Calculated properties

Task: estimate the RPBE + dilute-defect thermodynamics result for MoSi2 [I4/mmm] (0.2 at.% excess Mo) (remark: the same calculation in r2SCAN missed its lab check on diffusion in compounds; a lower path may exist; may not be converged with the cell's size).
Answer: c-axis effective activation energy for diffusion mediated by Mo vacancies at 300 °C, E_f + E_m 11.63 eV, E_a = E_f + E_m for diffusion along [001] mediated by Mo antisite-vacancy pairs at 300 °C, effective value 2.92 eV, E_a = E_f + E_m for diffusion along [001] mediated by Si antisite-vacancy pairs at 300 °C, effective value 17.83 eV, Q_eff for c-axis diffusion via divacancies at 300 °C, E_f + E_m 9.44 eV, effective activation energy of Mo interstitial diffusion along the c axis at 300 °C (formation + migration) 7.99 eV and effective activation energy of Si interstitial diffusion along the c axis at 300 °C (formation + migration) 8.58 eV